{"compound": "cubic NTi", "space_group": "#225", "system": "Li diffusion via vacancies, substitutional on the Ti site, paired with V_Ti", "method": "r2SCAN meta-GGA", "net Bader charge of the Li atom in the transition state [e]": 0.87, "local magnetic moment on Li in the transition state [Bohr magnetons]": 0.0, "saddle-point relaxation volume [Å^3]": 0.5, "shortest Li–N separation in the transition-state geometry [Å]": 1.94, "shortest Li–Ti separation in the transition-state geometry [Å]": 2.41}
{"compound": "4H-CSi", "system": "O–vacancy complex (O_C–V_Si), on a hexagonal C lattice site and a quasi-cubic Si lattice site, total spin moment 1 μB in the +1 charge state and 2 μB in the 0 charge state", "method": "HSE06 hybrid DFT", "remark": "may be a broken-symmetry spin state", "total mass-weighted distortion ΔQ (+1/0) [amu^½ Å]": 0.70, "maximum atomic displacement between charge states +1 and 0 [Å]": 0.07}
{"compound": "CHCF* dissociation to CCF* + H* at the (111) surface of iridium", "method": "harmonic transition-state theory on optB88-vdW//rev-vdW-DF2", "remark": "the same calculation in rev-vdW-DF2 missed its lab check on barriers", "200 °C forward rate constant, log10(k/s⁻¹)": -2.0, "300 °C forward rate constant, log10(k/s⁻¹)": 0.7, "400 °C forward rate constant, log10(k/s⁻¹)": 2.6, "log10 of the reverse rate constant in s⁻¹ at 300 °C, per site at unit coverages": 6.3, "common logarithm of the reaction probability per molecule striking the surface from the gas at 300 °C": 0.0}
{"compound": "clean Cu(111)", "system": "reaction [C4H9S]* + SiH2I2 → I* + [C4H9S]SiH2I* at a full inhibitor layer of butanethiol (bound by BuSH → C4H9S* + ½ H2; 6.1 per nm²), simulation cell cross-section 1.48 nm²", "method": "rev-vdW-DF2//r²SCAN+rVV10", "remark": "not checked against measurements; a product has no bond to the surface, and might desorb", "E(adsorbed products) − E(separated reactants) [eV]": 0.42}
{"compound": "alpha-cristobalite SiO2 (101) surface carrying 4.9 × 10¹⁴ single silanols/cm²", "system": "band of the O-H stretch of weakly hydrogen-bonded OH bonded to Si (one mode per cell) at the reacting site after the step O-HfCl3* + H2S → O-HfCl2(SH)* + HCl (earlier: HfCl4 binds at O-H and loses Cl as HCl), supercell cross-section 1.6 nm²", "method": "GGA-PBEsol", "remark": "not checked against measurements; the product may have lower forms", "IR intensity per cell with the field normal to the surface [km/mol]": 260}
{"compound": "hexagonal Co", "space_group": "#194", "system": "(0001) cleavage through a layer of substitutional As on Co sites, Γ_As = 4.78 nm⁻² (1 per 4 primitive 2D cells), cell charge q = 0, cleaved between atomic planes spaced by 1.98 Å", "method": "GGA-PBEsol", "unrelaxed E_sep (opening δ = 0.25 Å) [J m-2]": 0.366, "unrelaxed E_sep (opening δ = 0.45 Å) [J m-2]": 0.927, "unrelaxed E_sep (opening δ = 0.51 Å) [J m-2]": 1.107, "unrelaxed E_sep (opening δ = 0.65 Å) [J m-2]": 1.523, "unrelaxed E_sep (opening δ = 0.9 Å) [J m-2]": 2.198, "unrelaxed E_sep (opening δ = 1.4 Å) [J m-2]": 3.150}
{"compound": "bare cubic TaN(100), distorted", "system": "Cl atom (bonded to Ta of the surface; one of 4 alike) of reacted SiCl4 (split into Si (on N) and 4 × Cl (on Ta)), coverage 0.65 per nm²", "method": "r²SCAN ΔSCF on r²SCAN+rVV10 geometries", "remark": "its lab check passed, but had no case like this; the thin slab distorts; the surface is metastable, as it has a lower form; the slab is probably too thin, so it may be 0.4 eV off; other products may be lower", "Cl 2p3/2 binding energy (referenced to the Fermi level, calibrated to one measured line) [eV]": 198.85}
{"compound": "tetragonal Al4Ca", "space_group": "#139", "system": "O at an interstitial site (O_i)", "method": "GGA-PBEsol", "remark": "not checked against measurements", "formation energy relative to the most stable O site in the extreme Al-rich limit, where a native defect has zero formation energy [eV]": 0.00, "formation energy relative to the most stable O site in the extreme Ca-rich limit, where a native defect has zero formation energy [eV]": 0.27, "ΔEf relative to the most stable O site (midpoint chemical potentials) [eV]": 0.01}
{"compound": "cubic BN", "space_group": "#216", "system": "60° perfect dislocation, slip vector 1/2⟨110⟩ on (111), dislocation line ∥ ⟨110⟩, minimum-energy core of those found, 12 Å between the two cores of the dipole", "method": "dielectric-dependent r²SCAN hybrid on r²SCAN geometries", "remark": "not checked against measurements", "E/L (core + elastic), B/N core average [eV/Å]": 3.740}
{"compound": "isolated system of one neutral palladium atom and one neutral iridium atom", "system": "lowest electronic state found, positive when Ir carries the partial positive charge", "method": "scalar-relativistic r²SCAN", "dipole moment at R = 0.9 Å [D]": -0.11, "dipole moment at R = 1 Å [D]": -0.14, "dipole moment at R = 1.1 Å [D]": 0.15, "dipole moment at R = 1.2 Å [D]": 1.17, "dipole moment at R = 1.3 Å [D]": 1.62, "dipole moment at R = 1.4 Å [D]": 0.54}
{"compound": "monoclinic HfO2", "system": "Mg–vacancy complex (Mg_Hf–V_O), charge -1, spin 1/2, on the O site with 3 Hf at a mean 2.08 Å, about C1 symmetry, nucleus: O with 3 Hf at 2.08 to 2.21 Å and 1 Mg at 2.33 Å, 4.43 Å from the atom with the most spin", "method": "r²SCAN on HSE06 geometries", "¹⁷O CQ [MHz]": 1.48, "Voronoi spin population of the atom [electrons]": 0.051}
{"compound": "MoF6* + H* → MoF5* + HF* on Mo(321) (10.8 H/nm² precoverage)", "system": "cell cross-section 1.11 nm^2", "method": "optB88-vdW//rev-vdW-DF2", "remark": "the same calculation in rev-vdW-DF2 missed its lab check on clean surfaces' barriers; an adsorbed state may be short-lived; a ligand has nearly left the adsorbed molecule; the barrier may be too low, as DFT didn't follow the whole path; only an estimate, as no saddle converged", "ΔE‡ from the separately adsorbed reactants [eV]": 1.59}
{"compound": "beta-N4Si3", "system": "Y-for-Si substitution (Y_Si), charge +1, spin 1, about Cs symmetry, nucleus: N with 2 Si at 1.68 Å and 1 Y at 2.20 Å, 3.0 Å from the atom with the most spin", "method": "r²SCAN on HSE06 geometries", "¹⁴N quadrupole coupling constant e²qQ/h [MHz]": 1.56, "Voronoi spin population of the atom [electrons]": 0.037}
{"compound": "In2O3 (amorphous)", "system": "In atom (bonded to 5 O; 3.89 Å from the defect) at interstitial H (charge +1; as a hydroxyl; nearest metals In at 2.7 Å, In at 2.7 Å, In at 2.7 Å, In at 2.8 Å and In at 2.9 Å)", "method": "r2SCAN meta-GGA", "remark": "such values missed their lab check, which had only other elements; a learned potential made the glass", "¹¹⁵In quadrupolar coupling constant C_Q [MHz]": 135, "EFG asymmetry parameter η": 0.30}
{"compound": "O segregated at the Σ3 (111)[1-10] symmetric tilt grain boundary in fcc Rh", "system": "area per solute atom of 0.75 nm²", "method": "r2SCAN meta-GGA", "remark": "this method missed its lab check", "minimum segregation energy over all sites, relative to an interstitial site in bulk Rh (negative if bound) [eV]": -0.04}
{"compound": "the gas-phase ion-pair formation e⁻ + Ru(CO)4(PF3) → Ru(CO)4⁺ + PF3⁻ + e⁻", "method": "r²SCAN-D4//ωB97X-D3(BJ)", "remark": "not checked against measurements", "reaction threshold energy from thermochemistry at 0 K [eV]": 9.39}
{"compound": "Lu-doped ZnO (P63mc, 2.78% of Zn sites substituted, 1.2×10²¹ cm⁻³)", "system": "periodically repeated neutral dopants, lattice constants fixed at the undoped r2SCAN values, no SOC", "method": "r2SCAN meta-GGA", "remark": "not checked against measurements", "rigid-band EF − E_CBM of the pure host at equal electron concentration [eV]": 1.216, "D(EF) for rigid bands of the pure host at matched electron density [per eV per cm³]": 2e+21}
{"compound": "amorphous indium gallium zinc oxide with an atomic ratio of In:Ga:Zn = 2:2:1", "system": "O atom (bonded to 1 In and 2 Ga; 3.97 Å from the defect) at interstitial H (charge -1; as H on metal; nearest metals Zn at 1.7 Å, Ga at 1.7 Å, Ga at 3.1 Å, Ga at 3.4 Å and Zn at 3.5 Å)", "method": "LAK on r²SCAN geometries", "remark": "such values missed their lab check; a learned potential made the glass; usually not the lowest form at this charge", "nuclear quadrupole coupling constant C_Q of ¹⁷O [MHz]": 5.10}
{"compound": "gas-phase dissociation ZnCp⁺ → Zn + Cp⁺", "method": "ωB97M-V//ωB97X-D3(BJ)", "remark": "not checked against measurements; unsure, as CCSD(T) disagrees", "0 K dissociation energy [eV]": 1.50}
{"compound": "N DB with three Ga back bonds near the Si3N4/GaN interfaces on the polar faces", "system": "0.8 Å into the GaN from interface 2, the N face, (000-1), of GaN against Si3N4, total charge 0, reaction: N• + H2 → N-H + H", "method": "r2SCAN meta-GGA", "remark": "one path at one site in one model; the released atom ends up bonded, not free; the reactants have a lower arrangement; not checked against measurements", "EIS − E(DB⁰) − E(H2, gas) [eV]": 0.35}
{"compound": "low-density non-crystalline InGaZnO4 (mass density 5.24 g/cm³)", "system": "O atom (bonded to 2 In and 1 Ga; 3.89 Å from the defect) at interstitial H (charge -1; as a hydroxyl; nearest metals Zn at 2.5 Å, In at 2.7 Å, In at 2.9 Å, Zn at 3.0 Å and In at 3.4 Å)", "method": "r2SCAN meta-GGA", "remark": "not checked against measurements; a learned potential made the glass; the structure isn't a minimum in HSE06; it may ionize in a larger cell; metals trap two of the electrons, and in HSE06 such forms are almost never as stable as charge +1; without the cell's charged background, about 0.2 eV higher per unit of positive charge; with the core hole its sign may differ", "initial-state oxygen 1s core-electron binding energy minus its mean value in the film without defects [eV]": 0.27, "initial-state chemical shift of the O 1s XPS binding energy from the same atom's defect-free value [eV]": -0.03}
{"compound": "the reaction Co(cyclo[CCHCHCHCH])(CO)2* → Co(CO)2* + cyclo[CCHCHCHCH]* on Al/Co-terminated CoAl(110)", "method": "harmonic transition-state theory on rev-vdW-DF2", "remark": "this method missed its lab check on barriers; no saddle, and the path may rise further", "200 °C forward rate constant, log10(k/s⁻¹)": -1.5, "300 °C forward rate constant, log10(k/s⁻¹)": 1.1, "400 °C forward rate constant, log10(k/s⁻¹)": 3.0, "log10 of the reverse rate constant in s⁻¹ at 300 °C, per site at unit coverages": 6.3}
{"compound": "bare (0001) surface of α-Al2O3", "system": "Cl atom (bonded to Zr, and to Al of the surface; Cl-Zr 2.62 Å, Cl-surface Al 2.27 Å; one of 2 alike) of intact adsorbed ZrCl4, θ = 0.73 nm⁻²", "method": "HSE06 ΔSCF on r²SCAN+rVV10 geometries", "remark": "not checked against measurements", "Cl 2p3/2 binding energy shift relative to Cl bonded to Zr in gas-phase ZrCl4 [eV]": -1.42}
{"compound": "amorphous indium gallium zinc oxide with an atomic ratio of In:Ga:Zn = 2:3:1", "system": "Ga atom (bonded to 4 O at 1.80 to 1.89 Å) (the higher in coupling of 2 such), pristine, quenched model 1", "method": "r2SCAN meta-GGA", "remark": "such values missed their lab check; a learned potential made the glass; the sign means little, as η is near 1", "⁷¹Ga quadrupolar coupling constant C_Q [MHz]": 16.2, "EFG asymmetry parameter η": 0.93}
{"compound": "the reaction SiI* → I* + Si* on Si-terminated NiSi2(111)", "method": "r²SCAN+rVV10//rev-vdW-DF2", "remark": "the same calculation in rev-vdW-DF2 missed its lab check; the saddle is mainly another motion than the bond's breaking", "intrinsic activation energy of the surface step, from the adsorbed reactant [eV]": 0.45}
{"compound": "Si(100)-(2×1), with one H on each dimer atom", "system": "reaction Si-H* + HfI4 → Si-HfI3* + HI (ligand exchange on a hydrogen-ended surface), 1.18 nm² cell", "method": "HSE06-D3(BJ)//r²SCAN+rVV10", "remark": "not checked against measurements", "adsorption energy prior to reaction, negative for binding [eV]": -0.84, "reaction energy ΔE, separated reactants → separated products [eV]": 0.86, "E_rxn with the gaseous product still adsorbed, relative to the separated reactants [eV]": 0.33, "desorption energy of the gaseous product [eV]": 0.52}
{"compound": "H interstitial in amorphous In-Zn-O (In:Zn = 1:2)", "system": "+1 charge, hydroxyl H on an O linked to Zn at 1.95, 1.97, 2.03 Å, next O at 1.52 Å from H", "method": "r2SCAN meta-GGA", "remark": "a learned potential made the glass; this method's wavenumbers just missed their lab check", "ω(O-H), harmonic stretch [cm-1]": 2505, "O–H bond length [Å]": 1.028, "H Bader charge [e]": 0.63}
{"compound": "gaseous Mo(MeCp)(CO)2(NO)", "method": "PBE0-D3(BJ)", "μ [D]": 4.11, "HOMO energy level [eV]": -6.32, "theoretical HOMO/LUMO gap, ΔEH-L [eV]": 4.58, "zero-point vibrational energy [kJ/mol]": 361.5, "entropy at 298 K and standard pressure [J/(mol K)]": 477, "harmonic wavenumber of the strongest infrared band [cm-1]": 1827}
{"compound": "SiH3Cl adsorbate on the silicon-terminated (111) face of TiSi2 in the C54 structure", "method": "detailed balance with unit sticking on optB88-vdW//rev-vdW-DF2", "remark": "the same calculation in rev-vdW-DF2 missed its lab check on binding energies; a pose with a barely broken bond is lower; some starts fell apart, so it may be short-lived", "log10 of the rate constant for desorption in s⁻¹ at 200 °C": 11.6, "log10 of the rate constant for desorption in s⁻¹ at 300 °C": 12.0, "log10 of the rate constant for desorption in s⁻¹ at 400 °C": 12.3}
{"compound": "Ru(0001) with a (2×2) overlayer of 0.25 ML O in hcp hollow sites", "system": "reaction RuCp2 → C10H9Ru* + H* (by C-H scission, on the surface's metal atoms; RuCp2 = bis(cyclopentadienyl)ruthenium), simulation cell cross-section 1.01 nm²", "method": "r²SCAN+rVV10", "Bader charge on the reacting Ru atom in the transition state [e]": 0.14, "Bader charge on the reacting C atom in the transition state [e]": -0.28, "Bader charge on the reacting H atom in the transition state [e]": -0.04}
{"compound": "H/GaN(0001) (adsorbed H outside the reacting site, 1 Al atom in the nearest like top-layer site not bonded to it)", "system": "reaction NH3(g) + CH3* → NH2* + CH4(g) (exchange with a surface group; the molecule's H atom bonds to the surface group's C atom, and the rest of the molecule stays on the surface) at a surface Ga atom, H-covered to 0.75 monolayer, next to an H-covered Ga, 1.05 nm² periodic surface cell", "method": "rev-vdW-DF2//r²SCAN+rVV10", "remark": "not checked against measurements; includes a rearrangement after desorption", "desorption energy of the gaseous product [eV]": -0.24}
{"compound": "H-containing amorphous SiOCN (11 at.% H, simulated as Si40O40N18C10H14)", "system": "reaction Si-N + HCl → Si-Cl + H-N of one molecule with one Si-N bond, at a typical bond of length 1.74 Å, where the Si under attack has 3 O and 1 N neighbors and the departing N has 1 H and 2 Si, at 107° and 139° to the bond", "method": "r²SCAN on r²SCAN+rVV10 geometries", "remark": "not checked against measurements; the glass is a bond-switching model", "E(pre-reaction complex) − E(empty glass) − E(free molecule) [eV]": -0.24}